DFT results

compound & space group & system & observed & method & remark & calculated band-gap energy [eV] \\
\hline
Sc6CuTeSe & P-62m & - & - & HSE06 & - & 0.00 \\
HfRh4Cu2Si & P4/mmm & - & - & rMS-RPBEl & - & 0.00 \\
In4Ga3P3As4 & R3m & at 4.5 GPa & - & TASK & - & 1.12 \\
UWN4 & P4/mmm, No. 123 & +0.5% biaxial strain in the (001) plane & - & HSE12 & - & 0.00 \\
FePdSb & P4/nmm & spins parallel & - & HSE06 & - & 0.00 \\
HgZn4S2Te3 & R3m, No. 160 & +1% biaxial strain in the (0001) plane & - & BEEF-vdW & - & 0.00 \\
CaNi2Sb2 & I4/mmm, No. 139 & - & - & PBEsol & - & 0.00 \\
BaYSe2Cl & P4/mmm, No. 123 & - & - & CAM-B3LYP & - & 4.94 \\
NaN3 & C2/m & - & - & PBEsol & - & 3.90 \\
Cu6TiWSe8 & F-43m, No. 216 & - & - & HSE06 & - & 1.81 \\
In5AlN6 & Pm, No. 6 & - & - & HSE06 & - & 1.00 \\
LiZrIrSi & F-43m, No. 216 & - & - & HSEsol & - & 2.13 \\
SbSe2 & P63/mmc, No. 194 & - & - & TASK & - & 0.00 \\
Sr3TiGeO7 & I4mm, No. 107 & - & - & HSE06 & - & 3.46 \\
SrLu2HfO6 & R-3 & on the lattice of SrLa2HfO6 & - & DD-RSH-CAM & - & 6.16 \\
V2CO & P63/mmc, No. 194 & +2.4% shear strain between [0001] and [1-100] & - & HISS & - & 0.00 \\
PtC & R-3m, No. 166 & - & - & r²SCAN+rVV10 & - & 0.00 \\
MoO3 & Cc, No. 9 & - & MoO3 (Pnma): band gap = 2.9 eV & TPSS & doubtful & 2.11 \\
NbMoCu2Al4 & P-4m2, No. 115 & - & - & HSE06 & - & 0.00 \\
AgAlS2 & Pna21, No. 33 & +1.5% uniaxial strain along [001] & unstrained AgAlS2 (chalcopyrite, I-42d): band gap = 3.13 eV & optB88-vdW & - & 2.24 \\
Co7AgCuSn3 & Imm2, No. 44 & - & - & HISS & - & 0.00 \\
Pt2S3Te & P3m1, No. 156 & - & - & r²SCAN+D3(BJ) & - & 0.00 \\
La2PbI2 & R-3m, No. 166 & +1% biaxial strain in the (001) plane & - & evGW0@r²SCAN & - & 0.74 \\
Ti3CoPd2Ge3 & Amm2, No. 38 & +0.5% biaxial strain in the (001) plane & - & r2SCAN & - & 0.00 \\
La2Mg5Si3 & P4mm, No. 99 & - & - & r²SCAN+D4 & - & 0.00 \\
C & C2/m & +1% uniaxial strain along [100] & unstrained C (diamond, Fd-3m): band gap = 5.5 eV (300 K) & HSE06 & - & 4.90 \\
orthorhombic MnAl6 & - & -2.25% uniaxial strain along [001], other dimensions held & unstrained MnAl6 (Cmcm): band gap = 0 eV (metallic, no gap) & HSE06 & - & 0.00 \\
La3NbO7 & Cmcm, No. 63 & +1.2% shear strain between [001] and [100] & unstrained La3NbO7 (phase not stated): band gap = 3.9 eV (powder) & MS1 & - & 3.40 \\
Mg2Zr2NiPdIn2 & P-4m2 & - & - & PBEsol & - & 0.00 \\
Cd2InVAs4 & I-4, No. 82 & +1.5% biaxial strain in the (001) plane, other dimensions held & - & TM & - & 0.00 \\
Ga2Al2NP3 & P3m1, No. 156 & - & - & B3PW91 & - & 1.35 \\
MgAlInGeO6 & R3, No. 146 & on the lattice of MgAlInSnO6 & - & PBE0 & - & 4.89 \\